DFT results

We ran r²SCAN+rVV10 on monoclinic Ge₂AsTe₄ (No. 12) and found that its formation energy is 0.04 eV/atom. When 1T-IrTe₂ (scheme: MBD-FI, parts: layers) is calculated with HSE06+MBD-FI, the exfoliation energy in HSE06+MBD-FI is 50.6 meV/Å². We ran r²SCAN+rVV10 on a (110)-oriented tetragonal Ti₂SnO₆ surface (No. 136) and found that its surface energy is 0.99 J/m2. We ran r²SCAN on orthorhombic LiZn₂Ga (No. 59) and found that its bulk modulus is 60 GPa.